compound, case, theory, remark, result
"hydrogenated amorphous silicon, with 10% H (modelled as H12Si108)", "reaction Si-H + HBr → Si-Br + H2 of one molecule with one Si-H bond, at one 1.5 Å bond picked as typical, with the attacked Si bonded to 2 H and 2 Si, and the leaving H to 1 Si", r²SCAN on r²SCAN+rVV10 geometries, the same calculation in r2SCAN+rVV10 missed its lab check on reaction energies; a learned potential made the glass; some cells of the glass have a lower form; the molecule splits at another bond first, "final-state energy relative to the free reactant molecule and pristine glass (by-product in the gas phase, negative if exoergic) -0.05 eV"
a-SiO2 surface with an areal OH density of 4.1 × 10¹⁴ cm⁻², "reaction O-H* + O-Sn(OH)3* → (O)2Sn(OH)2* + H2O (condensation; following O-H* + SnCl4 → O-SnCl3* + HCl and then O-SnCl3* + H2O → O-SnCl2(OH)* + HCl and then O-SnCl2(OH)* + H2O → O-SnCl(OH)2* + HCl and then O-SnCl(OH)2* + H2O → O-Sn(OH)3* + HCl; the grafted Sn is bonded to one O and one OH of the surface), simulation box cross-sectional area: 1.45 nm2", rev-vdW-DF2//r²SCAN+rVV10, not checked against measurements; one patch of a glass that a learned potential made, "reaction energy to the separated products 0.41 eV; E_adsorbed products − E_reactants, before desorption -0.36 eV; desorption energy of the gaseous byproduct 0.78 eV"
decomposition of surface-bound CH3CH2OH to surface-bound CH3CHOH and H on Rh(111) with 3.0 coadsorbed CH2CHCH2 per nm², slab area 1.01 × 10⁻¹⁴ cm² per cell, optB88-vdW//rev-vdW-DF2, not checked against measurements, "surface reaction energy ΔE, each adsorbate in its own cell 0.27 eV"
HI* → H* + I* on F-precovered Ir(111) (13.6 F/nm²), slab area 1.03 × 10⁻¹⁴ cm² per cell, r²SCAN+rVV10//rev-vdW-DF2, not checked against measurements; an adsorbed state may be short-lived, "surface reaction energy ΔE, each adsorbate in its own cell -0.56 eV"
hydroxylated α-Al2O3(0001) surface (15.3 bridging OH nm⁻²), "reaction O-H* + O-Hf(OH)3* → (O)2Hf(OH)2* + H2O (condensation; following O-H* + HfCl4 → O-HfCl3* + HCl and then O-HfCl3* + H2O → O-HfCl2(OH)* + HCl and then O-HfCl2(OH)* + H2O → O-HfCl(OH)2* + HCl and then O-HfCl(OH)2* + H2O → O-Hf(OH)3* + HCl; the grafted Hf is bonded to one O and two OH of the surface), slab model with a 1.37 nm² lateral cell", RPBE//r²SCAN+rVV10, not checked against measurements, energy change of reaction to the separated products at the most favorable site identified 0.68 eV
SiH3CH3* dissociation into SiH2CH3* and H* on Si-terminated NbSi2(10-12) with 5.2 preadsorbed I atoms per nm², slab area 1.53 × 10⁻¹⁴ cm² per cell, optB88-vdW//rev-vdW-DF2, "not checked against measurements; the surface itself rearranges; an adsorbed state may be short-lived; the layer rearranges into a higher form than its reference, and a lower one may exist", "surface reaction energy ΔE, each adsorbate in its own cell -0.28 eV"
reaction HI* → H* + I* on Ru(0001) precovered with 1.3 cod per nm², "1.59 nm² cell, cod: 1,5-cyclooctadiene", rev-vdW-DF2, not checked against measurements, "surface reaction energy ΔE, each adsorbate in its own cell -2.38 eV"
formation of cyclo[CH2CH2CH2CH2CH]* and H* from cyclo[CH2CH2CH2CH2CH2]* on the CoSi2(110) facet with Co/Si termination, -, rev-vdW-DF2, not checked against measurements, "surface reaction energy ΔE, each adsorbate in its own cell 0.09 eV"
reaction Cu(CF3C(O)CC(CF3)O)(hfac)* → Cu(hfac)* + CF3C(O)CC(CF3)O* on Al/Cu-terminated θ-CuAl2(101), hfac: hexafluoroacetylacetonate, RPBE//rev-vdW-DF2, this method puts whole depositions too far uphill; the surface itself rearranges, "surface reaction energy ΔE, each adsorbate in its own cell -0.55 eV"
"Al0.5Ga0.5N(0001) surface, elsewhere covered by H", "reaction NH2* + H* → NH3(g) (recombinative desorption) at two neighbouring top atoms (Ga-NH2 and Ga-H), 0.75 ML H (per top-layer atom), cell area 1.02 nm²", RPBE//r²SCAN+rVV10, not checked against measurements; one random arrangement of the alloy; the initial surface has a lower form; the surface rearranged as it relaxed, "reaction energy to the separated products 2.17 eV; E_adsorbed products − E_reactants, before desorption 0.88 eV"
p-OSG (SiCOH) with 2 CH3 per 3 Si (cell composition Si27C18O45H54), "reaction Si-CH3 + CH3OH → Si-OCH3 + CH4 of one molecule with one Si-CH3 bond, single site chosen for a low-energy transition state: bond length 1.84 Å, Si under attack with 3 O and 1 C neighbors, departing C with 3 H and 1 Si neighbors and angles to the bond of 111°, 111° and 112°", rev-vdW-DF2 on r²SCAN+rVV10 geometries, the same calculation in r2SCAN+rVV10 missed its lab check on reaction energies; the glass is a bond-switching model, "final-state energy relative to the free reactant molecule and pristine glass (by-product in the gas phase, negative if exoergic) -1.19 eV"
clean Ge(100) p(2×2) with asymmetric dimers, "etch step (*Ge)2(*GeI)GeI → the surface without it + GeI2(g) (GeI2 leaving, with its neighbour's I; once the site has reacted with 1 I2), periodic surface cell, 1.28 nm² in area", r²SCAN+rVV10, this method missed its lab check on desorption; for the first to leave a perfect terrace; its electronic state is in doubt, reaction energy to the separated products 4.22 eV